First-principles data

- Br-passivated 2×1 Si(100) surface with each dimer atom capped by a single Br, one impact of a neutral 75 eV Ar atom, θ = 0°, impact point 0.1 Å from the uppermost Si atom, impact parameter 0.77 Å to an Br at +2.1 Å and 0.10 Å to an Si at 0 Å relative to the top, T$_{s}$ = 0 K, at the instant of maximum projectile force: RPBE on r2SCAN geometries (remark: not checked against measurements; one trajectory, not a mean) potential energy relative to the slab at rest and the projectile at infinity 35.32 eV